Rh3CuZn2 (space group Cmmm) by DFT-HSE06 -> density of states within about 0.4 eV of the Fermi energy 0.622 states/eV per atom
Cs2Mo3As3 (space group P-6m2), Si_As defect (site 2 of 2), 1 in 12 by DFT-PBEsol -> density of states within about 0.4 eV of the Fermi energy 0.599 states/eV per atom
MgSc2Sn2 (space group P4/mbm), neutral Sc_Sn defect, 30-atom cell by DFT-HSE06 -> density of states within about 0.4 eV of the Fermi energy 0.451 states/eV per atom
CuAuO2 (space group I4122), Ge substituting for Au, 1 in 8 by DFT-HSE06 (remark: doubtful: a missing or small moment may come from starting with too little spin, or none) -> density of states within about 0.4 eV of the Fermi energy 0.281 states/eV per atom
SrAuAl4Ge2 (space group R-3m), neutral Au_Ge defect, 32-atom cell by DFT-PBEsol -> density of states within about 0.4 eV of the Fermi energy 0.252 states/eV per atom
Y2Ir3NiAl4 (space group P-4m2) by r2SCAN+rVV10 -> density of states within about 0.4 eV of the Fermi energy 0.516 states/eV per atom
In3Se4 (space group R-3m), P substituting for Se (3-fold site), 1 in 16 by SG4 -> density of states within about 0.4 eV of the Fermi energy 0.142 states/eV per atom
Hf2Zr6CN7 (space group P-1) by HISS -> density of states within about 0.4 eV of the Fermi energy 0.253 states/eV per atom
Sc6InS4 (space group P2_1/m), neutral In_i defect, 44-atom cell by r2SCAN+D3(BJ) -> density of states within about 0.4 eV of the Fermi energy 0.555 states/eV per atom
WAl5 (space group P6_322) by r2SCAN+rVV10 -> density of states within about 0.4 eV of the Fermi energy 0.173 states/eV per atom
RhCo3 (space group P6_3/mmc) by DFT-PBEsol -> density of states within about 0.4 eV of the Fermi energy 1.219 states/eV per atom, spin polarisation in the vicinity of the Fermi level -10.93 %, highest spin moment of any atom 1.708 μB
AlB3P2As2 (space group P3m1), neutral As vacancy (4-fold site), 32-atom cell by PBEsol+D3(BJ) -> density of states within about 0.4 eV of the Fermi energy 0.169 states/eV per atom
Sc3Cu2Ga3 (space group Cmcm), Hf_Sc defect (next to 4 Cu, 7 Ga and 4 Sc), 1 in 18 by HLE17 -> density of states within about 0.4 eV of the Fermi energy 0.792 states/eV per atom
Pt5SSe4Te5 (space group P3m1), neutral Cu_i defect, 45-atom cell by rVV10 -> density of states within about 0.4 eV of the Fermi energy 0.418 states/eV per atom
FePt2Ni (space group P4/mmm) by HISS (remark: doubtful: the run may have ended in a false, metastable or unconverged electronic or spin state) -> density of states within about 0.4 eV of the Fermi energy 0.245 states/eV per atom, spin polarisation in the vicinity of the Fermi level -33.54 %, highest spin moment of any atom 3.743 μB
Co2Ga2Sn (space group P-3m1) by revTPSS -> density of states within about 0.4 eV of the Fermi energy 0.727 states/eV per atom
Ir2Pt2Ni3 (space group C2/m) by DFT-r2SCAN -> density of states within about 0.4 eV of the Fermi energy 1.033 states/eV per atom, spin polarisation in the vicinity of the Fermi level -24.74 %, highest spin moment of any atom 1.048 μB
PtNi5Al6 (space group P4/mmm), neutral V_Al defect (site 2 of 3), 48-atom cell by v2-sregTM -> density of states within about 0.4 eV of the Fermi energy 0.426 states/eV per atom
SrPdMnGe2 (space group I-4m2) by MS2 -> density of states within about 0.4 eV of the Fermi energy 0.450 states/eV per atom, spin polarisation in the vicinity of the Fermi level 18.46 %, highest spin moment of any atom 3.683 μB
Zr5Al2Sb (space group Fmmm), neutral V_Zr defect (14-fold site), 32-atom cell by DFT-HSE06 (remark: doubtful: the average over energy may be far from the value at the Fermi level itself, and can even change the other way) -> density of states within about 0.4 eV of the Fermi energy 0.691 states/eV per atom
SrPd2Zn (space group C2/m), neutral Zn_i defect, 36-atom cell by DFT-r2SCAN -> density of states within about 0.4 eV of the Fermi energy 0.325 states/eV per atom
CuNiIrS4 (space group Imma), Nb_Ir defect, 1 in 4 by vdW-DF-C09 -> density of states within about 0.4 eV of the Fermi energy 0.429 states/eV per atom
NpSn3 (space group P4/mmm), Ca_Np defect, 1 in 8 by DFT-r2SCAN -> density of states within about 0.4 eV of the Fermi energy 0.693 states/eV per atom, spin polarisation in the vicinity of the Fermi level 12.57 %, total spin moment per cell 3.627 μB, highest spin moment of any atom 3.957 μB
Zr2C (space group P-3m1), neutral Zr_i defect, 27-atom cell by DFT-r2SCAN -> density of states within about 0.4 eV of the Fermi energy 0.791 states/eV per atom
Ta6SbAs8P3 (space group P1), close pair by OFR2 -> density of states within about 0.4 eV of the Fermi energy 0.149 states/eV per atom
LaPdIn4Ga2 (space group P4/mmm), Mg substituting for In, 1 in 16 by DFT-r2SCAN -> density of states within about 0.4 eV of the Fermi energy 0.285 states/eV per atom
In3Ga3AsSb5 (space group Cm), neutral Ga_i defect, 36-atom cell by DFT-r2SCAN -> density of states within about 0.4 eV of the Fermi energy 0.135 states/eV per atom
Zr2TiCN2 (space group P3m1) by optB88-vdW -> density of states within about 0.4 eV of the Fermi energy 0.339 states/eV per atom
Sr3Pd3GaSn2 (space group Amm2) by DFT-HSE06 (remark: doubtful) -> density of states within about 0.4 eV of the Fermi energy 0.336 states/eV per atom, SrPdGa–SrPdSn mixing energy (P-62m endmembers as reference) -0.452 meV/atom
Ti6CuSe2 (space group P-62m) by HSEsol+SOC -> density of states within about 0.4 eV of the Fermi energy 0.422 states/eV per atom
PdTe2 (space group P-3m1), Ga substituting for Pd, 1 in 9 by HSE03 -> density of states within about 0.4 eV of the Fermi energy 0.389 states/eV per atom
V3AlN (space group Cmcm) by HISS -> density of states within about 0.4 eV of the Fermi energy 0.421 states/eV per atom